DFT results

DFT-HSE06 gives the (1 1 0) facet of gallogermanate bromide sodalite (Ga3Na4Ge3O12Br) (top layer half a plane of Na2O2Br, then GaGe, from the bulk band edges) a VBM depth below vacuum of 8.01 eV. r2SCAN with HSE06 band edges gives H_i in UPbO4 in Pbcm, No. 57 a photoluminescence linewidth at room temperature for recombination of a valence-band hole with the defect in charge state 0 of 0.62 eV. DFT-r2SCAN gives the C14 Mn2Ta (10-11) surface (top layer 2 Mn, then Mn) a work function Φ of 4.44 eV. r2SCAN+rVV10 gives the Pt2BaP (1 1 6) surface in I41/amd, No. 141 (top layer BaPtP, then Pt) a work function Φ of 3.11 eV.